Calculations on OsTcO6 (space group P4/mmm) (+0.5% uniaxial strain along [001]) with PBE yield a density of electronic states g(E) within roughly 0.2 eV on either side of the Fermi level of 0.296 states/eV per atom.
Calculations on Pt2Al3 intermetallic (space group P-3m1) with revTPSS yield a density of electronic states g(E) within roughly 0.2 eV on either side of the Fermi level of 0.177 states/eV per atom.
Calculations on Pt2PdNiSi4 (platinum palladium nickel silicide) (space group Pm) (strained +1.2% in shear between [100] and [010]) with PBEsol yield a density of electronic states g(E) within roughly 0.2 eV on either side of the Fermi level of 0.260 states/eV per atom, a strain energy per atom of 0.509 meV per atom and a shear stress σ_s of 0.986 GPa.
With PBEsol, we obtain for rock-salt NbC a density of electronic states g(E) within roughly 0.2 eV on either side of the Fermi level of 0.358 states/eV per atom and an average band velocity magnitude at E_F of 8.208 10⁵ m/s.
Calculations on fluorite-type Al2Cu (biaxial ε_∥ = +0.5%, (111) plane) with PBE yield a density of electronic states g(E) within roughly 0.2 eV on either side of the Fermi level of 0.288 states/eV per atom, an average band velocity magnitude at E_F of 11.29 10⁵ m/s, a strain energy per atom of 0.482 meV per atom and a direction-averaged in-plane stress σ_ip (positive for tension) of 0.983 GPa.
Calculations on CuF (space group F-43m) with PBEsol (remark: doubtful) yield a density of electronic states g(E) within roughly 0.2 eV on either side of the Fermi level of 0.700 states/eV per atom.
With r²SCAN, we obtain for Li2Ga (space group P63/mmc) (on the lattice of Ti2Ga) a density of electronic states g(E) within roughly 0.2 eV on either side of the Fermi level of 0.317 states/eV per atom.
Calculations on Hf2TaNbC4 (hafnium tantalum niobium carbide) (space group C2/m) (biaxial ε_∥ = -3%, (001) plane) with PBEsol yield a density of electronic states g(E) within roughly 0.2 eV on either side of the Fermi level of 0.274 states/eV per atom, a strain energy per atom of 47.17 meV per atom and a direction-averaged in-plane stress σ_ip (positive for tension) of -22.86 GPa.
With PBE, we obtain for a 2D form of NaGaSSe (lattice fixed to that of InGaSSe) a density of electronic states g(E) within roughly 0.2 eV on either side of the Fermi level of 1.502 states/eV per atom.
Calculations on LaPt3B (lanthanum platinum boride) (space group P6/mmm) (biaxial ε_∥ = -1.6%, (0001) plane) with r2SCAN+rVV10 yield a density of electronic states g(E) within roughly 0.2 eV on either side of the Fermi level of 0.379 states/eV per atom.
With PBEsol, we obtain for Ag2CuSn intermetallic (space group P-6m2) (pressurized to 4 GPa) a density of electronic states g(E) within roughly 0.2 eV on either side of the Fermi level of 0.322 states/eV per atom.
With LDA, we obtain for Ba2TiRuO6 (barium titanium ruthenium oxide) (space group P4/mmm) (biaxial ε_∥ = -1.5%, (001) plane) a density of electronic states g(E) within roughly 0.2 eV on either side of the Fermi level of 0.364 states/eV per atom.
With LDA, we obtain for LiAu2 intermetallic (space group P-3m1) ((0001) biaxial strain, ε_∥ = +3.6%, ε_⊥ = 0) a density of electronic states g(E) within roughly 0.2 eV on either side of the Fermi level of 0.262 states/eV per atom and an average band velocity magnitude at E_F of 11.48 10⁵ m/s.
Calculations on a 2D form of VWS2Se2 (uniaxial ΔL/L_0 = +1% along the in-plane direction orthogonal to a shortest lattice vector) with PBE yield a density of electronic states g(E) within roughly 0.2 eV on either side of the Fermi level of 0.558 states/eV per atom.
Calculations on In2AgF3 (space group P-3m1) (on the lattice of Li2AgF3) with PBEsol yield a density of electronic states g(E) within roughly 0.2 eV on either side of the Fermi level of 0.111 states/eV per atom.
With r²SCAN, we obtain for TaH2 (tantalum hydride) (space group Fm-3m) a density of electronic states g(E) within roughly 0.2 eV on either side of the Fermi level of 0.348 states/eV per atom and an average band velocity magnitude at E_F of 5.594 10⁵ m/s.
With rev-vdW-DF2, we obtain for PtNiSi4 (space group R-3m) (at 2.5 GPa) a density of electronic states g(E) within roughly 0.2 eV on either side of the Fermi level of 0.322 states/eV per atom.
With PBE, we obtain for AgI (silver iodide) (space group Pm-3m) (remark: doubtful) a density of electronic states g(E) within roughly 0.2 eV on either side of the Fermi level of 0.031 states/eV per atom.
Calculations on tetragonal SrRuO3 (space group I4/mcm) with PBE (remark: doubtful) yield a density of electronic states g(E) within roughly 0.2 eV on either side of the Fermi level of 0.453 states/eV per atom and a spin polarization near E_F of -31.84 %.
With PBEsol, we obtain for alpha′-Ag3In (space group Pm-3m) (pressurized to 15 GPa) (remark: doubtful) a density of electronic states g(E) within roughly 0.2 eV on either side of the Fermi level of 0.261 states/eV per atom.
With optB88-vdW, we obtain for Pt3S2Se4 (space group P-3m1) (+1.5% axial strain in the [11-20] direction) (remark: doubtful) a density of electronic states g(E) within roughly 0.2 eV on either side of the Fermi level of 0.167 states/eV per atom.
Calculations on InBNSb (space group Cm) (at 1 GPa) with PBE+D3(BJ) yield a density of electronic states g(E) within roughly 0.2 eV on either side of the Fermi level of 0.325 states/eV per atom and an average band velocity magnitude at E_F of 6.850 10⁵ m/s.
Calculations on Pt6GeSi2 (space group P31m) (biaxial ε_∥ = +2.25%, (0001) plane) with WC (remark: doubtful: the cell's symmetry or starting geometry may have kept it from a lower structure) yield a density of electronic states g(E) within roughly 0.2 eV on either side of the Fermi level of 0.183 states/eV per atom.
Calculations on VInAs (vanadium indium arsenide) (space group C2) with PBEsol yield a density of electronic states g(E) within roughly 0.2 eV on either side of the Fermi level of 0.614 states/eV per atom.
With SCAN, we obtain for InS (indium sulfide) (space group Fm-3m) a density of electronic states g(E) within roughly 0.2 eV on either side of the Fermi level of 0.470 states/eV per atom and an average band velocity magnitude at E_F of 7.955 10⁵ m/s.
With BLYP, we obtain for Bi2TiAlO6 (bismuth titanium aluminum oxide) (space group P4/mmm) a density of electronic states g(E) within roughly 0.2 eV on either side of the Fermi level of 0.304 states/eV per atom.
Calculations on CoNiSi (cobalt nickel silicide) (space group F-43m) with WC yield a density of electronic states g(E) within roughly 0.2 eV on either side of the Fermi level of 1.465 states/eV per atom, an average band velocity magnitude at E_F of 2.060 10⁵ m/s, a spin polarization near E_F of -60.09 % and a maximum atom-resolved spin moment of 1.014 Bohr magnetons.
Calculations on NbWCN (space group Pmm2) (strained +6.75% in shear between [010] and [001]) with r²SCAN yield a density of electronic states g(E) within roughly 0.2 eV on either side of the Fermi level of 0.097 states/eV per atom, a strain energy per atom of 33.10 meV per atom and a shear stress σ_s of 14.49 GPa.
Calculations on TaWSe4 (tantalum tungsten selenide) (space group P-6m2) (-1% axial strain in the [11-20] direction) with LDA yield a density of electronic states g(E) within roughly 0.2 eV on either side of the Fermi level of 0.439 states/eV per atom.
With SCAN, we obtain for HfTiSiGe (space group Pmm2) (pressurized to 6 GPa) a density of electronic states g(E) within roughly 0.2 eV on either side of the Fermi level of 0.474 states/eV per atom.
Calculations on FeCuCdAl intermetallic (space group P4mm) (pressurized to 8 GPa) with PBE yield a density of electronic states g(E) within roughly 0.2 eV on either side of the Fermi level of 0.595 states/eV per atom, an average band velocity magnitude at E_F of 3.323 10⁵ m/s, a spin polarization near E_F of -45.35 % and a maximum atom-resolved spin moment of 2.188 Bohr magnetons.
Calculations on PtNiGe2 (platinum nickel germanide) (space group P21/m) (biaxial ε_∥ = -0.75%, (001) plane) with optB88-vdW yield a density of electronic states g(E) within roughly 0.2 eV on either side of the Fermi level of 0.388 states/eV per atom, a strain energy per atom of 1.040 meV per atom and a direction-averaged in-plane stress σ_ip (positive for tension) of -1.275 GPa.